Computed values

- SrSnBr4 (P4/nmm), 3 GPa: r²SCAN+rVV10 mh* (harmonic average over directions) 0.853 mₑ
- Ag2FBr (P4/nmm): DFT-PBE (remark: doubtful) mh* (harmonic average over directions) 1.080 mₑ